Simulation summary

Q: What does LAK on r2SCAN geometries give for a Zn atom (bonded to 4 O at 1.92 to 2.04 Å) in amorphous oxide of In and Zn in the atomic ratio 2:1 (defect-free, melt-quenched sample 5) (remark: such values missed their lab check; a learned potential made the glass)?
A: The ⁶⁷Zn quadrupolar coupling constant C_Q is 18.1 MHz.

Task: estimate the DFT (r2SCAN) result for a Zn atom (bonded to 4 O and 1 H; to 5 O without the defect; 2.24 Å from the defect) at an O vacancy with one H 2.0 Å away (charge -1; as H on metal; the missing O was bonded to 3 In and 1 Ga; the metals nearest to the vacant site are Ga at 1.8 Å, In at 1.8 Å, In at 2.2 Å, In at 2.4 Å and Ga at 3.8 Å) in amorphous multicomponent oxide with In, Ga and Zn cations in a mole ratio of 3:2:1 (remark: such values missed their lab check; a learned potential made the glass; it may ionize in a larger cell; metals trap two of the electrons, and in HSE06 such forms are almost never as stable as charge +1).
Answer: ⁶⁷Zn quadrupolar coupling constant C_Q -24.7 MHz and asymmetry parameter of the nuclear quadrupole interaction 0.60

Task: estimate the HSE06 on r2SCAN geometries result for a Zn atom (bonded to 3 O; to 4 O without the defect; 3.52 Å from the defect) at an O vacancy (charge +2; the missing O was bonded to 2 In and 1 Ga; nearest metals Ga at 1.8 Å, In at 2.0 Å, In at 2.5 Å, In at 3.4 Å and Zn at 3.5 Å) in amorphous multicomponent oxide with In, Ga and Zn cations in a mole ratio of 3:1:1 (remark: such values missed their lab check; a learned potential made the glass; includes a lasting rearrangement of the glass).
Answer: ⁶⁷Zn quadrupolar coupling constant C_Q 47.6 MHz

Q: What does LAK on r2SCAN geometries give for a Zn atom (bonded to 4 O; 2.62 Å from the defect) at an O vacancy with one H 2.3 Å away (charge -1; as H on metal; the missing O was bonded to 2 In and 1 Zn; the metals nearest to the vacant site are In at 1.6 Å, In at 1.8 Å, Zn at 2.3 Å, Zn at 2.8 Å and Zn at 3.3 Å) in amorphous multicomponent oxide with In, Ga and Zn cations in a mole ratio of 2:1:2 (remark: such values missed their lab check; a learned potential made the glass; metals trap two of the electrons, and in HSE06 such forms are almost never as stable as charge +1)?
A: The ⁶⁷Zn quadrupolar coupling constant C_Q is -14.4 MHz.

Q: What does LAK on r2SCAN geometries give for a Zn atom (bonded to 4 O; 3.51 Å from the defect) at an O vacancy with one H 2.1 Å away (charge +1; as H on metal; the missing O was bonded to 3 Ga; the metals nearest to the vacant site are Ga at 1.9 Å, Ga at 2.2 Å, Ga at 2.4 Å, Zn at 2.6 Å and Zn at 2.7 Å) in amorphous oxide of Ga and Zn in the atomic ratio 1:2 (remark: such values missed their lab check; a learned potential made the glass)?
A: The ⁶⁷Zn quadrupolar coupling constant C_Q is 29.6 MHz.

Q: What does DFT (r2SCAN) give for a Zn atom (bonded to 4 O; 3.53 Å from the defect) at interstitial H (charge -1; as H on metal; nearest metals Zn at 1.9 Å, In at 1.9 Å, Zn at 2.2 Å, Zn at 2.5 Å and Zn at 3.2 Å) in amorphous multicomponent oxide with In, Ga and Zn cations in a mole ratio of 1:1:4 (remark: such values missed their lab check; a learned potential made the glass; usually not the lowest form at this charge; includes a lasting rearrangement of the glass)?
A: The ⁶⁷Zn quadrupolar coupling constant C_Q is -25.2 MHz and the asymmetry parameter of the nuclear quadrupole interaction is 0.84.

Q: What does LAK on r2SCAN geometries give for a Zn atom (bonded to 4 O; to 5 O without the defect; 2.76 Å from the defect) at interstitial H (charge +1; as a hydroxyl; nearest metals Zn at 2.4 Å, Ga at 2.7 Å, Zn at 2.8 Å, Ga at 2.8 Å and Zn at 2.9 Å) in low-density a-InGaZnO₄ model with ρ = 5.53 g·cm⁻³ (remark: such values missed their lab check; a learned potential made the glass)?
A: The ⁶⁷Zn quadrupolar coupling constant C_Q is 30.4 MHz.

Q: What does DFT (r2SCAN) give for a Zn atom (bonded to 3 O; to 4 O without the defect; 2.29 Å from the defect) at an O vacancy holding two H (charge 0; as two H on metals; the missing O was bonded to 4 Zn; nearest metals Zn at 1.7 Å, Zn at 2.0 Å, Zn at 2.5 Å, Zn at 3.1 Å and Zn at 3.4 Å) in amorphous oxide of In and Zn in the atomic ratio 1:3 (remark: such values missed their lab check; a learned potential made the glass; includes a lasting rearrangement of the glass; the sign means little, as η is near 1)?
A: The ⁶⁷Zn quadrupolar coupling constant C_Q is 46.8 MHz and the asymmetry parameter of the nuclear quadrupole interaction is 0.91.

Task: estimate the LAK on r2SCAN geometries result for a Zn atom (bonded to 4 O; 3.99 Å from the defect) at an O vacancy (charge 0; the missing O was bonded to 1 In, 1 Ga and 2 Zn; nearest metals In at 1.5 Å, Zn at 1.8 Å, Ga at 2.0 Å, Zn at 2.5 Å and Ga at 3.6 Å) in amorphous multicomponent oxide with In, Ga and Zn cations in a mole ratio of 1:3:2 (remark: such values missed their lab check; a learned potential made the glass).
Answer: ⁶⁷Zn quadrupolar coupling constant C_Q 26.2 MHz

Task: estimate the HSE06 on r2SCAN geometries result for a Zn atom (bonded to 4 O; to 5 O without the defect; 2.26 Å from the defect) at an O vacancy holding one H (charge +1; as H on metal; the missing O was bonded to 2 Ga and 1 Zn; nearest metals Ga at 1.9 Å, Ga at 1.9 Å, Zn at 2.3 Å, Zn at 3.6 Å and Zn at 3.7 Å) in amorphous multicomponent oxide with In, Ga and Zn cations in a mole ratio of 1:4:1 (remark: such values missed their lab check; a learned potential made the glass).
Answer: ⁶⁷Zn quadrupolar coupling constant C_Q 23.7 MHz

Q: What does LAK on r2SCAN geometries give for a Zn atom (bonded to 4 O; 3.46 Å from the defect) at an O vacancy (charge 0; the missing O was bonded to 1 In and 2 Ga; nearest metals In at 1.3 Å, Ga at 1.8 Å, Ga at 2.4 Å, In at 3.3 Å and Zn at 3.5 Å) in amorphous multicomponent oxide with In, Ga and Zn cations in a mole ratio of 2:3:1 (remark: such values missed their lab check; a learned potential made the glass)?
A: The ⁶⁷Zn quadrupolar coupling constant C_Q is -19.9 MHz.

Task: estimate the DFT (r2SCAN) result for a Zn atom (bonded to 4 O; 2.53 Å from the defect) at an O vacancy holding two H (charge +2; as one H on metal and a hydroxyl; the missing O was bonded to 4 Zn; nearest metals Zn at 1.9 Å, Zn at 2.0 Å, Zn at 2.2 Å, Zn at 2.4 Å and Zn at 2.7 Å) in amorphous oxide of In and Zn in the atomic ratio 1:5 (remark: such values missed their lab check; a learned potential made the glass).
Answer: ⁶⁷Zn quadrupolar coupling constant C_Q 14.1 MHz and asymmetry parameter of the nuclear quadrupole interaction 0.77

Task: estimate the LAK on r2SCAN geometries result for a Zn atom (bonded to 3 O; to 4 O without the defect; 1.80 Å from the defect) at an O vacancy (charge 0; the missing O was bonded to 1 In and 2 Zn; nearest metals In at 1.2 Å, Zn at 1.8 Å, Zn at 1.8 Å, In at 3.4 Å and Zn at 3.5 Å) in amorphous oxide of In and Zn in the atomic ratio 1:1 (remark: such values missed their lab check; a learned potential made the glass).
Answer: ⁶⁷Zn quadrupolar coupling constant C_Q -15.1 MHz

Task: estimate the HSE06 on r2SCAN geometries result for a Zn atom (bonded to 4 O; 2.37 Å from the defect) at interstitial H (charge -1; as a hydroxyl; nearest metals Zn at 2.4 Å, Zn at 2.4 Å, Ga at 2.6 Å, In at 2.7 Å and Ga at 3.0 Å) in amorphous multicomponent oxide with In, Ga and Zn cations in a mole ratio of 1:3:6 (remark: such values missed their lab check; a learned potential made the glass; metals trap two of the electrons, and in HSE06 such forms are almost never as stable as charge +1; includes a lasting rearrangement of the glass).
Answer: ⁶⁷Zn quadrupolar coupling constant C_Q 38.3 MHz

Task: estimate the r2SCAN with semicore states result for a Zn atom (bonded to 4 O at 1.89 to 2.01 Å) in amorphous Ga-Zn oxide (Ga:Zn = 1:5) (defect-free, quenched sample 3) (remark: such values missed their lab check; a learned potential made the glass).
Answer: ⁶⁷Zn quadrupolar coupling constant C_Q -21.6 MHz

Task: estimate the DFT (r2SCAN) result for a Zn atom (bonded to 4 O; 2.10 Å from the defect) at an O vacancy (charge +2; the missing O was bonded to 2 In and 1 Zn; nearest metals Zn at 2.1 Å, In at 2.4 Å, In at 2.8 Å, Zn at 3.1 Å and Zn at 3.1 Å) in amorphous multicomponent oxide with In, Ga and Zn cations in a mole ratio of 2:1:3 (remark: such values missed their lab check; a learned potential made the glass; includes a lasting rearrangement of the glass).
Answer: ⁶⁷Zn quadrupolar coupling constant C_Q -14.2 MHz and asymmetry parameter of the nuclear quadrupole interaction 0.86

Task: estimate the LAK on r2SCAN geometries result for a Zn atom (bonded to 4 O; 2.93 Å from the defect) at interstitial H (charge +1; as a hydroxyl; nearest metals Zn at 2.4 Å, Zn at 2.4 Å, Zn at 2.5 Å, Zn at 2.6 Å and In at 2.8 Å) in amorphous oxide of In and Zn in the atomic ratio 1:2 (remark: such values missed their lab check; a learned potential made the glass).
Answer: ⁶⁷Zn quadrupolar coupling constant C_Q -23.8 MHz

Task: estimate the HSE06 on r2SCAN geometries result for a Zn atom (with a share of the trapped electrons; neighbours O at 1.89, 1.93 and 2.18 Å; nearest metal Ga at 2.40 Å; 4.86 Å from the defect) at interstitial H (charge -1; as a hydroxyl; nearest metals Zn at 2.4 Å, Ga at 2.4 Å, Zn at 2.4 Å, Zn at 2.6 Å and Ga at 3.2 Å) in amorphous oxide of Ga and Zn in the atomic ratio 1:1 (remark: such values missed their lab check; a learned potential made the glass; metals trap two of the electrons; includes a lasting rearrangement of the glass).
Answer: ⁶⁷Zn quadrupolar coupling constant C_Q 29.2 MHz and asymmetry parameter of the nuclear quadrupole interaction 0.41

Task: estimate the r2SCAN with semicore states result for a Zn atom (bonded to 4 O at 1.94 to 2.02 Å) in amorphous multicomponent oxide with In, Ga and Zn cations in a mole ratio of 5:1:6 (defect-free, melt-quenched sample 5) (remark: such values missed their lab check; a learned potential made the glass).
Answer: ⁶⁷Zn quadrupolar coupling constant C_Q 23.5 MHz

Q: What does DFT (r2SCAN) give for a Zn atom (bonded to 6 O; 3.52 Å from the defect) at an O vacancy holding two H (charge 0; as two H on metals; the missing O was bonded to 1 In and 2 Zn; nearest metals Zn at 2.0 Å, In at 2.0 Å, Zn at 2.3 Å, In at 3.2 Å and Ga at 3.5 Å) in amorphous multicomponent oxide with In, Ga and Zn cations in a mole ratio of 3:1:2 (remark: such values missed their lab check; a learned potential made the glass)?
A: The ⁶⁷Zn quadrupolar coupling constant C_Q is 11.8 MHz and the asymmetry parameter of the nuclear quadrupole interaction is 0.35.

Task: estimate the LAK on r2SCAN geometries result for a Zn atom (with a share of the trapped electrons; neighbours O at 1.90, 2.01 and 2.46 Å; nearest metal Ga at 2.36 Å; 2.55 Å from the defect) at interstitial H (charge -1; as a hydroxyl; nearest metals Ga at 2.4 Å, Zn at 2.5 Å, Zn at 2.6 Å, Zn at 2.6 Å and Ga at 2.7 Å) in amorphous oxide of Ga and Zn in the atomic ratio 2:1 (remark: such values missed their lab check; a learned potential made the glass; metals trap two of the electrons; includes a lasting rearrangement of the glass).
Answer: ⁶⁷Zn quadrupolar coupling constant C_Q 39.6 MHz and asymmetry parameter of the nuclear quadrupole interaction 0.62

Task: estimate the HSE06 on r2SCAN geometries result for a Zn atom (bonded to 4 O; 2.40 Å from the defect) at interstitial H (charge -1; as a hydroxyl; nearest metals Zn at 2.4 Å, Zn at 2.5 Å, Zn at 2.5 Å, Ga at 2.5 Å and Zn at 2.9 Å) in amorphous In-Ga-Zn oxide (In:Ga:Zn = 1:1:2) (remark: such values missed their lab check; a learned potential made the glass; it may ionize in a larger cell; metals trap two of the electrons, and in HSE06 such forms are almost never as stable as charge +1).
Answer: ⁶⁷Zn quadrupolar coupling constant C_Q -18.5 MHz